Calculated properties

Calculations on KNbWO₆ in #46 with r²SCAN yield a r2SCAN electronic dielectric constant of 4.28.
Calculations on spinel CdIn₂Se₄ in #227 with r²SCAN yield a r2SCAN electronic dielectric constant of 8.02.
With r²SCAN, we obtain for TlHgF3 in Pnma a r2SCAN electronic dielectric constant of 3.58.
With r²SCAN, we obtain for Ag₂MgGeS₄ in #121 a r2SCAN electronic dielectric constant of 5.78.
Calculations on BeSiO₃ in #9 with r²SCAN yield a r2SCAN electronic dielectric constant of 2.56.
With r²SCAN, we obtain for LiBaTaSe4 in I-4 a r2SCAN electronic dielectric constant of 5.08.
Calculations on Na₃AuS₂ in #72 with r²SCAN yield a r2SCAN electronic dielectric constant of 3.96.
Calculations on KLi₂TaO₄ in #40 with r²SCAN yield a r2SCAN electronic dielectric constant of 2.76.
Calculations on BiTeBr in #156 with r²SCAN yield a r2SCAN electronic dielectric constant of 9.18.
Calculations on LuCuSe₂ in #156 with r²SCAN yield a r2SCAN electronic dielectric constant of 8.64.
With r²SCAN, we obtain for LiF in #194 a r2SCAN electronic dielectric constant of 1.86. In the lab, LiF (Fm-3m) shows an electronic permittivity of 1.9 (from n squared).
With r²SCAN, we obtain for chalcopyrite MgSiN₂ a r2SCAN electronic dielectric constant of 4.16.